DFT results

A neutral H interstitial defect in Al6 Cu1 Ni4 Rh1 (Amm2, No. 38) (24-atom cell, μ_i = μ_i(pure element)) was studied in MACE-MPA-0 (machine-learned potential), where its E_f equals 0.77 eV.
A neutral native Zr interstitial in Al4 C6 Hf1 Zr2 (R-3m, No. 166) (52-atom cell, μ_i = μ_i(pure element)) was studied in hybrid DFT (HSE06) (remark: doubtful: it includes the strain energy of another functional's geometry), where its E_f equals 0.83 eV.
A neutral Cr-site vacancy in Cr2 K2 O7 (C2/c, No. 15) (44-atom cell, μ_i = μ_i(pure element)) was studied in r2SCAN+rVV10 (remark: doubtful: it includes the strain energy of another functional's geometry), where its E_f equals 14.12 eV.
Within r2SCAN+rVV10, a neutral Ni vacancy (site 1 of 3) in Cr3Ni5 (Cmmm) (32-atom cell, Ni-rich) (remark: doubtful) is found to have an E_f of 3.13 eV.
Within r2SCAN+rVV10, a neutral Fe-on-Pt antisite in Fe3 Mn2 Ni2 Pt1 (Pm, No. 6) (32-atom cell, μ_i = μ_i(pure element)) (remark: doubtful: it includes the strain energy of another functional's geometry) is found to have an E_f of 1.29 eV.
Within hybrid DFT (HSE06), a neutral Mg vacancy in MgHfCuZn (F-43m) (32-atom cell, from the pure elements) (remark: doubtful: it includes the strain energy of another functional's geometry) is found to have an E_f of 2.32 eV.
Within hybrid DFT (HSE06), a neutral Ge interstitial in Zn3In2Ge3N8 (Cmm2) (32-atom cell, from the pure elements) (remark: doubtful: it includes the strain energy of another functional's geometry) is found to have an E_f of 4.31 eV.
Within hybrid DFT (HSE06), a neutral Y-on-Hf antisite in Hf1 N3 Y2 (P-3m1, No. 164) (24-atom cell, μ_i = μ_i(pure element)) (remark: doubtful: it includes the strain energy of another functional's geometry) is found to have an E_f of -0.02 eV.
A neutral In-site vacancy (site 1 of 2) in Al3 Ga2 In2 N7 (R3m, No. 160) (42-atom cell, μ_i = μ_i(pure element)) was studied in DFT-PBEsol, where its E_f equals 5.78 eV.
Within revTPSS, a neutral native Ni interstitial in Ni3 Ru1 Si8 (Fmmm, No. 69) (24-atom cell, μ_i = μ_i(pure element)) (remark: doubtful: it includes the strain energy of another functional's geometry) is found to have an E_f of -0.39 eV.
A neutral N-site vacancy (site 2 of 3) in C3 N4 Ti8 (C2/m, No. 12) (30-atom cell, μ_i = μ_i(pure element)) was studied in hybrid DFT (HSE06) (remark: doubtful: it includes the strain energy of another functional's geometry), where its E_f equals 5.09 eV.
A neutral N interstitial defect in Au10 Ca1 Cu2 (P-1, No. 2) (26-atom cell, μ_i = μ_i(pure element)) was studied in hybrid DFT (HSE06) (remark: doubtful: it includes the strain energy of another functional's geometry), where its E_f equals 3.10 eV.
Within r2SCAN+rVV10, a neutral Se-site vacancy (site 2 of 5) in Ga6 S1 Se5 (P3m1, No. 156) (36-atom cell, μ_i = μ_i(pure element)) (remark: doubtful: it includes the strain energy of another functional's geometry) is found to have an E_f of 3.14 eV.
A neutral Ti-on-Al antisite in Ti3AlCN MAX phase (P-3m1, No. 164) (48-atom cell, μ_i = μ_i(pure element)) was studied in PET-OMat-S (machine-learned potential), where its E_f equals 0.87 eV.
Within r2SCAN+SOC, a neutral N interstitial defect in As3 S2 Sb1 Sc6 (P-1, No. 2) (36-atom cell, μ_i = μ_i(pure element)) (remark: doubtful: it includes the strain energy of another functional's geometry) is found to have an E_f of 0.62 eV.
Within DFT (r2SCAN), a neutral Si-site vacancy in C1 Ce1 Mo2 Si2 (P4/mmm, No. 123) (24-atom cell, μ_i = μ_i(pure element)) is found to have an E_f of 2.32 eV.
A neutral Cl-site vacancy (2-fold site) in a sheet of Ag1 Au1 Cl4 (36-atom cell, μ_i = μ_i(pure element)) was studied in hybrid DFT (HSE06), where its E_f equals 1.32 eV.
A neutral Ga-site vacancy (site 3 of 3) in Ga3 Hf1 Rh4 (P4/mmm, No. 123) (32-atom cell, μ_i = μ_i(pure element)) was studied in DFT (r2SCAN), where its E_f equals 1.42 eV.
Within MACE-MPA-0+D3(BJ) (machine-learned potential), a neutral Si-site vacancy (site 5 of 5) in C8 Si5 Ti3 (Pm, No. 6) (32-atom cell, μ_i = μ_i(pure element)) (remark: doubtful: the cell, or its vacuum, may be too small for this result) is found to have an E_f of 5.57 eV.
Within DFT (LDA), a neutral Se-on-Te antisite (site 1 of 2) in Hf5 S5 Se3 Te2 (Cm, No. 8) (30-atom cell, μ_i = μ_i(pure element)) (remark: doubtful: it includes the strain energy of another functional's geometry) is found to have an E_f of -0.71 eV.
Within hybrid DFT (HSE06), a neutral Au-site vacancy in Au1 Cu1 Mg4 (I422, No. 97) (48-atom cell, μ_i = μ_i(pure element)) (remark: doubtful: it includes the strain energy of another functional's geometry) is found to have an E_f of 2.02 eV.
A neutral O interstitial defect in Au1 Sb1 Sn3 (P1, No. 1) (30-atom cell, μ_i = μ_i(pure element)) was studied in DFT-PBEsol, where its E_f equals -1.69 eV.
Within PET-OMat-S (machine-learned potential), a neutral Ag-on-Au antisite in Ag1 Au1 Ca1 Y1 (F-43m, No. 216) (32-atom cell, μ_i = μ_i(pure element)) is found to have an E_f of 1.03 eV.
Within vdW-DF3-opt1, a neutral Y-site vacancy in a sheet of Cl2 Ge1 Y2 (45-atom cell, μ_i = μ_i(pure element)) (remark: doubtful: it includes the strain energy of another functional's geometry) is found to have an E_f of 4.64 eV.
Within DFT-PBEsol, a neutral Rh-site vacancy in Pt1 Rh1 (P4/nmm, No. 129) (in the rhodium-rich limit, using a cell of 32 atoms) is found to have an E_f of 1.48 eV.
Within DFT-PBEsol, a neutral C interstitial defect in In3 Te1 (R-3m, No. 166) (28-atom cell, μ_i = μ_i(pure element)) is found to have an E_f of 3.04 eV.
Within MACE-MPA-0 (machine-learned potential), a neutral I-site vacancy (site 2 of 3) in ordered Na0.8Li0.2I (R-3m, No. 166) (30-atom cell, μ_i = μ_i(pure element)) is found to have an E_f of 2.73 eV.
Within OFR2, a neutral Mg-on-Cu antisite in Cu1 Mg3 Pd1 (Cmcm, No. 63) (30-atom cell, μ_i = μ_i(pure element)) (remark: doubtful: it includes the strain energy of another functional's geometry) is found to have an E_f of 0.10 eV.
A neutral Fe vacancy in FeF2 (Pa-3) (24-atom cell, F-rich) was studied in DFT-PBEsol, where its E_f equals -6.71 eV.
Within PET-OMat-S (machine-learned potential), a neutral N interstitial defect in In1 Ni4 Y1 (F-43m, No. 216) (24-atom cell, μ_i = μ_i(pure element)) is found to have an E_f of 0.72 eV.
Within hybrid DFT (HSE06), a neutral V-on-Ac antisite in AcZn2VN4 (I-42m) (32-atom cell, from the pure elements) (remark: doubtful: it includes the strain energy of another functional's geometry) is found to have an E_f of 2.34 eV.
Within PET-OMAD-S (machine-learned potential), a neutral native Re interstitial in Hf9 O3 Re4 (P63/mmc, No. 194) (32-atom cell, μ_i = μ_i(pure element)) is found to have an E_f of 0.89 eV.